formula, system, method, remark, result
aqueous oxidation of the Si-H bond of SiH2(CH3)-H (a cluster model of hydrogen-rich SiC or SiCO) by peracetic acid, multistep oxidation in 1 M etchant with 3 extra explicit solvent waters, ωB97M-V/C-PCM//B3LYP-D4, this method missed its lab check; the change with temperature is unreliable, "log10 of the Eyring rate per bond in s⁻¹ (80 °C, 1 mol/L of etchant) -11.3"
"the aqueous oxidation of the Si-H bond of SiH-H on an edge of a ten-atom cage cut from silicon and capped with H, as on a (100) face (a cluster model of silicon) by H2O2 with HCl", "3 further explicit waters, etchant at 1 mol/L, its parts already together, one-step oxidation", PBE0-D3(BJ)/SMD//B3LYP-D4, this method missed its lab check; the change with temperature is unreliable, "log10 of the Eyring rate per bond in s⁻¹ (80 °C, 1 mol/L of preassociated etchant) -5.6"
aqueous-phase hydrolysis of the Ge-Se linkage by water in the GeH2(OH)-SeGeH3 cluster representing GeSe, "adduct-free direct route in pure H₂O, 3 explicit waters in addition to the reactants", LC-ωPBE-D3(BJ)/SMD//B3LYP-D4, this method missed its lab check; the change with temperature is unreliable, "log10 of the Eyring rate per bond in s⁻¹ (80 °C, in pure water) 0.5; log10 of the Eyring rate per bond in s⁻¹ (160 °C, in pure water) 1.1"
Hf–N bond cleavage in HfF3-NH2 (a cluster model of an oxidized hafnium nitride surface) by H3PO4 in aqueous solution, "3 additional explicit water molecules, 1 M etchant, pathway in which the metal first binds the incoming group", PBE0-D3(BJ)/SMD//B3LYP-D4, "this method missed its lab check; the change with temperature is unreliable; the metal has fewer neighbors than in many solids, so may react far more easily than its film; the metal may hold too few waters; ωB97M-V's barriers on metals are below measured ones", "log10 of the Eyring rate per bond in s⁻¹ (80 °C, 1 mol/L of etchant) 4.5; log10 of the Eyring rate per bond in s⁻¹ (160 °C, 1 mol/L of etchant) 5.9"
"aqueous H2O2 oxidation, with HCl participating, of the Si–Ge bond in a cluster mimicking SiGe (SiH2(OH)-GeH3)", "microsolvated by 3 additional waters, 1 M etchant with its components preassociated, oxidation via a stepwise route", ωB97M-V/C-PCM//B3LYP-D4, this method missed its lab check; the change with temperature is unreliable; ωB97M-V's barriers for Ge and SiGe are far above those from measured etch rates, "log10 of the Eyring rate per bond in s⁻¹ (80 °C, 1 mol/L of preassociated etchant) -1.2"
the aqueous oxidation of the Si-Si bond of SiH3-SiH3 (a cluster model of silicon) by H2O2, "6 further explicit waters, etchant at 1 mol/L, multistep oxidation", PBE0-D3(BJ)/SMD//B3LYP-D4, this method missed its lab check; the change with temperature is unreliable, "log10 of the Eyring rate per bond in s⁻¹ (80 °C, 1 mol/L of etchant) -5.1"
"the aqueous cleavage of the Si-C bond of Si(OH)3-CH2F (a cluster model of a low-k film, as made or after a plasma) by HF2⁻", "3 further explicit waters, etchant at 1 mol/L, associative path", ωB97M-V/C-PCM//B3LYP-D4, "this method missed its lab check; the change with temperature is unreliable; B3LYP-D4 and ωB97M-V disagree, so the saddle may be misplaced", "log10 of the Eyring rate per bond in s⁻¹ (80 °C, 1 mol/L of etchant) -8.8"
"aqueous H2O2 oxidation, with NH3 participating, of the Si–Ge bond in a cluster mimicking SiGe (Si(GeH3)3-GeH3)", "microsolvated by 3 additional waters, 1 M etchant with its components preassociated, oxidation via a stepwise route", PBE0-D3(BJ)/SMD//B3LYP-D4, this method missed its lab check; the change with temperature is unreliable; ωB97M-V's barriers for Ge and SiGe are far above those from measured etch rates, "log10 of the Eyring rate per bond in s⁻¹ (80 °C, 1 mol/L of preassociated etchant) -1.9"
Si-Si bond cleavage in Si(SiH3)2F-SiH3 (a cluster model of silicon) by NH2O⁻ in aqueous solution, "explicit solvation by 3 further H2O, 1 mol dm⁻³ etchant, by an associative mechanism", PBE0-D3(BJ)/SMD//B3LYP-D4, "this method missed its lab check; the change with temperature is unreliable; rough, as its top isn't a saddle", "log10 of the Eyring rate per bond in s⁻¹ (80 °C, 1 mol/L of etchant) 2.7"
aqueous oxidation of the Si-P bond of SiH2(OH)-PH2 (a cluster model of phosphorus-doped silicon) by H2O2 with HF, "microsolvated by 3 additional waters, 1 M etchant with its components preassociated, oxidation via a stepwise route", ωB97M-V/C-PCM//B3LYP-D4, this method missed its lab check; the change with temperature is unreliable, "log10 of the Eyring rate per bond in s⁻¹ (80 °C, 1 mol/L of preassociated etchant) -2.3"
the aqueous cleavage of the Si-N bond of Si(NH2)(OH)2-NHSiH3 (a cluster model of silicon nitride) by OH⁻ with N(CH3)4⁺, "3 further explicit waters, etchant at 1 mol/L, its parts already together, associative path", PBE0-D3(BJ)/SMD//B3LYP-D4, "this method missed its lab check; the change with temperature is unreliable; probably overstates the barrier, as another protonated group would leave first; ωB97M-V's Si-N barriers are far below those from measured etch rates", "log10 of the Eyring rate per bond in s⁻¹ (80 °C, 1 mol/L of preassociated etchant) 3.8"
"In-O bond breaking in In(OH)2(H2O)-OGa(OH)2(H2O) by aqueous H3PO4, as a cluster model of an oxide of In, Ga, Zn or Sn (IGZO, ITO and the like)", "3 additional explicit water molecules, 1 M etchant, pathway in which the metal first binds the incoming group", ωB97M-V/C-PCM//B3LYP-D4, "this method missed its lab check; the change with temperature is unreliable; the metal has fewer neighbors than in many solids, so may react far more easily than its film; the metal may hold too few waters; ωB97M-V's barriers on metals are below measured ones; forms with a further bridge, which can be much lower, were left out", "log10 of the Eyring rate per bond in s⁻¹ (80 °C, 1 mol/L of etchant) 6.9; log10 of the Eyring rate per bond in s⁻¹ (160 °C, 1 mol/L of etchant) 7.9"
the aqueous cleavage of the Al-O bond of Al(OH)2(H2O)-OSi(OH)3 (a cluster model of a silicate of Al) by HF, "3 further explicit waters, etchant at 1 mol/L, a path on which the metal first binds the new group", ωB97M-V/SMD//B3LYP-D4, "this method missed its lab check; the change with temperature is unreliable; the metal has fewer neighbors than in many solids, so may react far more easily than its film; the metal may hold too few waters; ωB97M-V's barriers on metals are below measured ones; forms with a further bridge, which can be much lower, were left out", "log10 of the Eyring rate per bond in s⁻¹ (80 °C, 1 mol/L of etchant) 6.1"
the aqueous oxidation of the Al-Sb bond of AlCl2(H2O)-SbH2 (a cluster model of AlSb) by Br2, "3 further explicit waters, etchant at 1 mol/L, one-step oxidation", ωB97M-V/C-PCM//B3LYP-D4, "this method missed its lab check; the change with temperature is unreliable; rough, as its top isn't a saddle; the metal has fewer neighbors than in many solids, so may react far more easily than its film; the metal may hold too few waters; ωB97M-V's barriers on metals are below measured ones", "log10 of the Eyring rate per bond in s⁻¹ (80 °C, 1 mol/L of etchant) 11.9"
Si-C cleavage by HF(aq) in Si(OH)3-CH2SiH3 (cluster model for SiC or SiCO), dissociative route in 1 M etchant with 6 extra explicit solvent waters, r2SCAN-D4/SMD//B3LYP-D4, this method missed its lab check; the change with temperature is unreliable, "log10 of the Eyring rate per bond in s⁻¹ (80 °C, 1 mol/L of etchant) -9.2"
"breaking of the Si-O bond in a cluster model of SiO2, Si(OSiH3)2(OCH3)-OSiH3, on reaction with H3PO4 in the aqueous phase", "explicit solvation by 3 further H2O, 1 mol dm⁻³ etchant, by an associative mechanism", r2SCAN-D4/SMD//B3LYP-D4, this method missed its lab check; the change with temperature is unreliable; a lower path may exist, "log10 of the Eyring rate per bond in s⁻¹ (80 °C, 1 mol/L of etchant) 0.3; log10 of the Eyring rate per bond in s⁻¹ (160 °C, 1 mol/L of etchant) 0.6"
aqueous cleavage of the Ti-N bond of Ti(OH)3-NHTi(OH)3 (a cluster model of the oxidised surface of a nitride of Ti) by acetic acid, "3 additional explicit water molecules, 1 M etchant, pathway in which the metal first binds the incoming group", ωB97M-V/C-PCM//B3LYP-D4, "this method missed its lab check; the change with temperature is unreliable; the metal has fewer neighbors than in many solids, so may react far more easily than its film; the metal may hold too few waters; ωB97M-V's barriers on metals are below measured ones; forms with a further bridge, which can be much lower, were left out", "log10 of the Eyring rate per bond in s⁻¹ (80 °C, 1 mol/L of etchant) 8.6"
oxidation of the silicon model compound Si(SiH3)3–H at the Si–H bond with HO2⁻ in water, multistep oxidation in 1 M etchant with 4 extra explicit solvent waters, LC-ωPBE-D3(BJ)/SMD//B3LYP-D4, this method missed its lab check; the change with temperature is unreliable, "log10 of the Eyring rate per bond in s⁻¹ (80 °C, 1 mol/L of etchant) -6.6"
the aqueous cleavage of the Si-N bond of Si(NH2)F2-NHSiH3 (a cluster model of silicon nitride) by HO2⁻ (keeping its O-O bond), "3 further explicit waters, etchant at 1 mol/L, associative path", ωB97M-V/C-PCM//B3LYP-D4, this method missed its lab check; the change with temperature is unreliable; ωB97M-V's Si-N barriers are far below those from measured etch rates, "log10 of the Eyring rate per bond in s⁻¹ (80 °C, 1 mol/L of etchant) 6.8"
the aqueous cleavage of the Si-N bond of SiF3-N(SiH3)2 (a cluster model of silicon nitride) by F⁻, "2 further explicit waters, etchant at 1 mol/L, associative path", DLPNO-CCSD(T)/CBS//B3LYP-D4 plus ωB97M-V/SMD solvation, this method missed its lab check; the change with temperature is unreliable; ωB97M-V's Si-N barriers are far below those from measured etch rates, "log10 of the Eyring rate per bond in s⁻¹ (80 °C, 1 mol/L of etchant) 1.8"
cleavage of the Si-H bond of SiH(GeH3)2-H (a cluster model of SiGe) by F⁻ with NH4⁺ in aqueous solution, "3 additional explicit water molecules, 1 M preassociated etchant, associative pathway", ωB97M-V/C-PCM//B3LYP-D4, this method missed its lab check; the change with temperature is unreliable, "log10 of the Eyring rate per bond in s⁻¹ (80 °C, 1 mol/L of preassociated etchant) -3.1"
aqueous cleavage of the Si-O bond of Si(OH)3-OGe(OH)3 (a cluster model of SiGe's oxide) by F⁻ with NH4⁺, "3 additional explicit water molecules, 1 M preassociated etchant, associative pathway", r2SCAN-D4/SMD//B3LYP-D4, this method missed its lab check; the change with temperature is unreliable, "log10 of the Eyring rate per bond in s⁻¹ (80 °C, 1 mol/L of preassociated etchant) 6.3"
"GeH(SiH3)2-OH + OH⁻ Ge-O bond-cleavage step in water, on a cluster model of SiGe", "explicit solvation by 3 further H2O, 1 mol dm⁻³ etchant, by an associative mechanism", LC-ωPBE-D3(BJ)/SMD//B3LYP-D4, this method missed its lab check; the change with temperature is unreliable, "log10 of the Eyring rate per bond in s⁻¹ (80 °C, 1 mol/L of etchant) 5.1"
acid hydrolysis of the Si–Si bond in the silicon cluster model SiHF2-SiH3 by H3O⁺ in aqueous solution, "explicit solvation by 3 further H2O, 1 mol dm⁻³ etchant, by an associative mechanism", r2SCAN-D4/SMD//B3LYP-D4, "this method missed its lab check; the change with temperature is unreliable; probably too high, as the hydronium must stay beside the bond", "log10 of the Eyring rate per bond in s⁻¹ (80 °C, 1 mol/L of etchant) -9.5; log10 of the Eyring rate per bond in s⁻¹ (160 °C, 1 mol/L of etchant) -7.3"
cleavage of the Si–O bond of a Si(OH)2-O unit in the ring cluster Si(OH)2O(SiH2O)4 (modelling SiO2) by H3PO4 in the presence of H3O⁺ in aqueous solution, "3 additional explicit water molecules, 1 M preassociated etchant, associative pathway", ωB97M-V/C-PCM//B3LYP-D4, this method missed its lab check; the change with temperature is unreliable, "log10 of the Eyring rate per bond in s⁻¹ (80 °C, 1 mol/L of preassociated etchant) -0.1; log10 of the Eyring rate per bond in s⁻¹ (160 °C, 1 mol/L of preassociated etchant) 0.1"
wet-etch step in which H3PO4 and H3O⁺ in water jointly break the Si-N bond of the SiCN cluster model Si(CH2SiH3)(OH)2-NHSiH3, "3 additional explicit water molecules, 1 M preassociated etchant, associative pathway", ωB97M-V/C-PCM//B3LYP-D4, this method missed its lab check; the change with temperature is unreliable; ωB97M-V's Si-N barriers are far below those from measured etch rates, "log10 of the Eyring rate per bond in s⁻¹ (80 °C, 1 mol/L of preassociated etchant) 3.4; log10 of the Eyring rate per bond in s⁻¹ (160 °C, 1 mol/L of preassociated etchant) 2.9"
"Cd(OH)(H2O)2-SH + H2O2 reaction in water (Cd–S bond oxidation, cluster model of CdS)", multistep oxidation in 1 M etchant with 3 extra explicit solvent waters, ωB97M-V/C-PCM//B3LYP-D4, "this method missed its lab check; the change with temperature is unreliable; probably too high, as this functional overestimates saddles with a long O-O bond; the metal has fewer neighbors than in many solids, so may react far more easily than its film; the metal may hold too few waters; ωB97M-V's barriers on metals are below measured ones", "log10 of the Eyring rate per bond in s⁻¹ (80 °C, 1 mol/L of etchant) -6.2"
aqueous-phase hydrolysis of the Si-Ge linkage by water in the Si(OH)F2-GeH3 cluster representing SiGe, "associative mechanism, in pure water, 3 extra water molecules treated explicitly", LC-ωPBE-D3(BJ)/SMD//B3LYP-D4, this method missed its lab check; the change with temperature is unreliable; ωB97M-V's barriers for Ge and SiGe are far above those from measured etch rates, "log10 of the Eyring rate per bond in s⁻¹ (80 °C, in pure water) -1.4; log10 of the Eyring rate per bond in s⁻¹ (160 °C, in pure water) -0.3"
"breaking of the Ta-O bond in a cluster model of Ta2O5, TaO(OH)2-OTaO(OH)2, on reaction with HF2⁻ in the aqueous phase", "with 1 additional explicit H₂O, etchant 1 mol/L, path beginning with the incoming ligand binding to the metal", PBE0-D3(BJ)/SMD//B3LYP-D4, "this method missed its lab check; the change with temperature is unreliable; the metal has fewer neighbors than in many solids, so may react far more easily than its film; the metal may hold too few waters; with so few waters the barrier may be far off; ωB97M-V's barriers on metals are below measured ones; forms with a further bridge, which can be much lower, were left out", "log10 of the Eyring rate per bond in s⁻¹ (80 °C, 1 mol/L of etchant) 4.9"
"breaking of the Si-O bond in a cluster model of SiGe, SiH(GeH3)2-OH, on reaction with H3PO4 in the aqueous phase", "1 M etchant, +3 explicit H2O, direct reaction, no adduct formed", ωB97M-V/C-PCM//B3LYP-D4, this method missed its lab check; the change with temperature is unreliable, "log10 of the Eyring rate per bond in s⁻¹ (80 °C, 1 mol/L of etchant) 2.8; log10 of the Eyring rate per bond in s⁻¹ (160 °C, 1 mol/L of etchant) 2.9"
Y–O bond cleavage in Y(OH)2(H2O)-OY(OH)2(H2O) (a cluster model of Y2O3) by H2O2 in aqueous solution with the reagent's O–O bond left intact, "3 additional explicit water molecules, 1 M etchant, pathway in which the metal first binds the incoming group", PBE0-D3(BJ)/SMD//B3LYP-D4, "this method missed its lab check; the change with temperature is unreliable; the metal has fewer neighbors than in many solids, so may react far more easily than its film; the metal may hold too few waters; ωB97M-V's barriers on metals are below measured ones; forms with a further bridge, which can be much lower, were left out", "log10 of the Eyring rate per bond in s⁻¹ (80 °C, 1 mol/L of etchant) 6.6"
the aqueous oxidation of the Si-Si bond of SiH2(SiH3)-SiH3 (a cluster model of silicon) by H2SO5, "3 further explicit waters, etchant at 1 mol/L, its parts already together, one-step oxidation", ωB97M-V/C-PCM//B3LYP-D4, this method missed its lab check; another saddle is lower in this method, "log10 of the Eyring rate per bond in s⁻¹ (25 °C, 1 mol/L of preassociated etchant) -13.9"